First-principles data

Task: estimate the HSE06 result for Br4INaSn2 (space group C2/m).
Answer: calculated band gap 2.9 eV